Computed values

Within harmonic phonons (r2SCAN+U, with PBEsol+U's Born charges), NpK2O4 (I4/mmm) is found to have a softest zone-centre optic mode frequency (r²SCAN+U, negative when imaginary) of 105 cm^-1, a r2SCAN+U maximum zone-center phonon frequency without the nonanalytic correction of 677 cm^-1, a lowest vibrational frequency among modes that double the unit cell (r2SCAN with Hubbard U, negative for an unstable mode) of 29 cm^-1, a r2SCAN+U most negative phonon frequency (0 if no imaginary modes) of 0 cm^-1, a maximum phonon frequency ω_max calculated with r²SCAN+U of 780 cm^-1 and an average vibrational frequency from r2SCAN with a Hubbard U correction of 257 cm^-1. GeSbTe (P3m1) was studied in hybrid DFT (HSE06), where its computed minimum direct energy gap equals 0.64 eV. Within hybrid DFT (HSE06), AuIn5S8 (F-43m) is found to have a computed bandgap energy of 0.6 eV. SnIrZrLi (F-43m) was studied in r2SCANh, where its computed minimum direct energy gap equals 2.73 eV and its calculated density equals 10.17 g/cm^3. Within hybrid DFT (HSE06), Pb4CaSe5 (I4/mmm) is found to have a computed bandgap energy of 1.1 eV. Within hybrid DFT (HSE06), Mo2RuTe4 (P-1) is found to have a computed bandgap energy of 0.4 eV. alpha-silver gallium oxide was studied in r2SCAN+rVV10, where its E_f equals -1.5 eV atom⁻¹. Within DFT (r2SCAN), the (10-10) surface plane of ordered AgIn0.5Al0.5O2 (P-3m1) is found to have an ionisation energy of 5.5 eV. Within DFT (PBEsol), BiLa8P6S (Fm-3m) is found to have an E_f of -1.6 eV atom⁻¹. IrHf2 (Fd-3m) was studied in DFT (r2SCAN), where its bandwidth of hyperbolic dispersion equals 0.00 eV, its C* equals 5, its CIE L* equals 76, its redness (a*) equals 5, its b* equals 0.0 and its minimum plasma energy over polarizations equals 1.91 eV. Within HSE06+D3, KLi4Mg2Bi2Sb (R3m) is found to have a computed minimum direct energy gap of 1.75 eV, a calculated density of 4.81 g/cm^3 and an energy above the convex hull of competing phases of 40 meV/atom. Sn2ZrO6 (P-31m) was studied in DFT (r2SCAN), where its κL along a at room temperature (BTE, r2SCAN) equals 17.68 W m-1 K-1, its BTE-calculated b-direction phonon thermal conductivity κph at room temperature in r2SCAN equals 17.68 W m-1 K-1, its c-axis lattice thermal conductivity at room temperature from the Boltzmann transport equation with r2SCAN equals 15.59 W m-1 K-1, its cutoff MFP giving half of the total lattice thermal conductivity at room temperature by the BTE with the r2SCAN meta-GGA equals 76.2 nm, its mean κ_lat at room temperature with no phonon–isotope scattering (r2SCAN phonon BTE) equals 17.45 W m-1 K-1 and its four-phonon scattering rate of heat-carrying phonons normalized to their total rate at room temperature (Boltzmann equation, r2SCAN functional) equals 2.4 %. chalcopyrite In0.5Al0.5As was studied in r2SCANh, where its high-frequency relative permittivity equals 9.28, its wavenumber of the lowest optical phonon at the Γ point equals 70 cm^-1 and its wavenumber of the highest vibrational mode at the Brillouin zone center with TO–LO splitting equals 377 cm^-1. Si16C17 (P31m) was studied in DFT (r2SCAN), where its volume equals 10 Å³/atom. Hg2Ta3Se6 (P3m1) was studied in r2SCAN+rVV10, where its G equals 17 GPa and its Young's modulus E equals 46 GPa. Within hybrid DFT (HSE06), tangeite (CaCuVO5H) is found to have a computed minimum direct energy gap of 3.82 eV. Within r2SCAN+rVV10, InPt2Se3 (P-3m1) is found to have a volume of 21 Å³/atom. As measured, SrLaAlO4 (I4/mmm) has a thermal conductivity of 6.1 W/(m K) (single crystal, Yb-doped laser crystal). Within DFT (r2SCAN), SrLaAlO4 (strontium lanthanum aluminate) (P2_1/c) (temperature: 300) is found to have a c-axis lattice thermal conductivity at room temperature from the Boltzmann transport equation with r2SCAN of 2.29 W m-1 K-1. Fe4MnNb3Sb4 (P-43m) was studied in DFT (r2SCAN), where its calculated density equals 8.30 g/cm^3, its energy above the convex hull of competing phases equals 73 meV/atom and its cohesive energy (E_coh) equals 4.44 eV atom⁻¹. Within DFT (r2SCAN), the (-122) surface plane of Mo3AlO8 (P-1) is found to have a workfunction of 5.4 eV. AlLa3O (Pm-3m) (spin-orbit: if heavy) was studied in DFT (r2SCAN), where its minimum over directions of the phonon-limited resistivity ρ at room temperature (r2SCAN, with SOC correction if any) equals 23.59 μΩ·cm, its resistivity along the most resistive direction divided by that along the least resistive (r²SCAN, any spin-orbit correction included) equals 1.00, its r2SCAN Ziman electron-phonon resistivity at 77 K, SOC-corrected where applicable equals 4.28 μΩ·cm, its r2SCAN phonon-limited temperature coefficient of resistivity α at room temperature with any correction for spin-orbit coupling equals 0.358 % per K, its Drude relaxation time at room temperature (r2SCAN, with any spin-orbit correction) equals 14.0 fs and its unscreened plasma frequency (r2SCAN, spin-orbit corrected where applicable) equals 3.85 eV. As measured, MgSe (cubic) has a density of 4.2 g/cm³. As measured, MgSe (phase not stated) has a cohesive energy of 662 kJ/mol (heats of formation). Within r2SCAN+rVV10, zinc-blende magnesium selenide is found to have a calculated density of 3.29 g/cm^3 and a cohesive energy (E_coh) of 3.71 eV atom⁻¹. Within r2SCAN+U, MoZnPb2O6 (Imm2) is found to have an E_f of -1.7 eV atom⁻¹. Within r2SCAN+rVV10, ordered RbBr0.5Cl2.5 (Pmn2_1) is found to have a calculated density of 3.01 g/cm^3, an energy above the convex hull of competing phases of -7 meV/atom and a cohesive energy (E_coh) of 2.51 eV atom⁻¹. Experimentally, GaSb (F-43m) has a thermal conductivity of 0.33 W/(cm K), or 33 W/(m K) (zincblende). zinc-blende GaSb (F-43m) (temperature: 300) was studied in DFT (r2SCAN), where its c-axis lattice thermal conductivity at room temperature from the Boltzmann transport equation with r2SCAN equals 37.71 W m-1 K-1 and its r2SCAN gain in phonon thermal conductivity at room temperature with all elements monoisotopic equals 2.3 %. Mg4VO5 (R-3m) (temperature: 300) was studied in Boltzmann equation in PET-OMat, on a structure that the potential relaxed and DFT didn't, where its Λ50 at room temperature (phonon BTE, MLIP) equals 15.0 nm, its a-axis lattice thermal conductivity at room temperature (BTE, machine-learned potential) equals 20.21 W m-1 K-1, its κL along b at room temperature (BTE, MLIP) equals 20.21 W m-1 K-1 and its c-axis κ_lat at room temperature from Boltzmann transport with a machine-learned force field equals 14.77 W m-1 K-1. MgBa3GeN4 (Pnna) was studied in HSE06, on the structure from r2SCAN, of the electrons alone, at long wavelengths, where its Δn (HSE06) equals 0.034 and its refractive index n (HSE06) equals 2.377. Within r2SCAN0, HfRb2O3 (Cmc2_1) is found to have a volume of 23 Å³/atom. MgCuSn (F-43m) was studied in r2SCAN, from the optical spectrum, where its Drude plasma frequency equals 7.12 eV. CaB2O4 (calcium metaborate) (Pbcn) (temperature: 300) was studied in Boltzmann equation in PET-MAD, on a structure that the potential relaxed and DFT didn't, where its relative coherence contribution to the lattice thermal conductivity at room temperature (BTE, machine-learned potential) equals 10.85 %, its relative contribution of four-phonon processes to the scattering of heat-carrying modes at room temperature, from the Boltzmann transport equation with a machine-learned potential equals 16.1 %, its Λ50 at room temperature (phonon BTE, MLIP) equals 4.9 nm, its a-axis lattice thermal conductivity at room temperature (BTE, machine-learned potential) equals 2.81 W m-1 K-1, its κL along b at room temperature (BTE, MLIP) equals 8.04 W m-1 K-1 and its c-axis κ_lat at room temperature from Boltzmann transport with a machine-learned force field equals 2.02 W m-1 K-1. CrRbN2 (Fd-3m) was studied in DFT (PBEsol), where its net magnetization equals 0.0 μ_B/atom. Within r2SCAN+rVV10, In5Tl6AuCs8 (R-3c) is found to have a volume of 45 Å³/atom.